Simulation summary

When monoclinic ordered As<sub>0.5</sub>P<sub>0.5</sub>Bi<sub>2</sub> (space group No. 8) is calculated with rVV10 (remark: doubtful: the cell and its end members may not have kept one structure), the AsP<sub>5</sub>–AsBi<sub>5</sub> mixing energy (Cm endmembers as reference) is 32.80 meV/atom.